We ran PBE on C₄TaTi₂V (C2/m) (biaxially strained by -3% in the (001) plane) and found that its calculated E_g is 0.00 eV.
We ran PBEsol on AlTa2C3 (Cmcm) (on the lattice of HfTa2C3) and found that its calculated E_g is 0.00 eV.
When PbSSnTe (Pmmn) is calculated with LDA, the calculated E_g is 0.00 eV.
When HfZrTi2Si4 (Pm) is calculated with vdW-DF, the calculated E_g is 0.00 eV.
When ordered Ba₀.₅Ca₀.₅Si₂ (P2/m) is calculated with PBEsol, the calculated E_g is 0.00 eV.
Experimentally, Si0.5Ge0.5 (alloy, amorphous) has an optical gap of 1.45 eV (film, hydrogenated a-Si,Ge:H, about 50 at.% Ge, glow discharge, Tauc plot). We ran GFN1-xTB (tight binding) on ordered Si₀.₅Ge₀.₅ (Pmma) (biaxially strained by -1% in the (100) plane) and found that its calculated E_g is 0.00 eV.
We ran PBE on Pb4Sn3S5Se2 (R3m) (-3% biaxial strain in the (0001) plane, other dimensions held) and found that its calculated E_g is 0.00 eV.
When N₈Si₅Zr (I4̄) is calculated with PBEsol, the calculated E_g is 3.26 eV.